With r²SCAN with a full core hole, we obtain for an O atom (neighbours Ga at 1.90 Å (which has 4 O), Ga at 1.96 Å (3 O), Ga at 1.99 Å (4 O); 2.03 Å from the defect) at an O vacancy (charge 0; the missing O was bonded to 2 Ga and 1 Zn; nearest metals Ga at 1.7 Å, Ga at 1.8 Å, Zn at 1.9 Å, Zn at 2.9 Å and Zn at 3.6 Å) in low-density a-InGaZnO4 (ρ = 5.24 g/cm³) (1 eV smearing, energy calibration from the experimental ZnO peak position) (remark: not checked against measurements; a learned potential made the glass) an absorption cross-section at the only O K-edge peak of 1.08 Mb.